DFT results

r²SCAN on r²SCAN+rVV10 geometries run on α-cristobalite SiO2(101) with 4.9 single silanols per nm², N atom (in a molecule with no bond to the surface; bonded to 2 C and Sn) of intact adsorbed Sn(NMe2)4, coverage 0.61 per nm² finished: Bader charge of N (ground state) = -1.30 e, Bader charge of N (with the core hole, counting its charge) = -1.20 e, adsorbate's gain of Bader electrons with the core hole (which overstates the charge transfer) = 0.08